compound; system; theory; remark; ε(+1/0) − E_VBM, In0.5Ga0.5As [eV]; ε(0/-1) − E_VBM, In0.5Ga0.5As [eV]
an O vacancy with added H near the interface of Al2O3 on As-terminated In0.5Ga0.5As(001); 1.8 Å into the amorphous Al2O3 from interface 1, the upper As-terminated (001) face of In0.5Ga0.5As against Al2O3; TASK; "one site in one model; a metastable level in HSE06; the same calculation in HSE06 missed its lab check"; 0.63; 0.38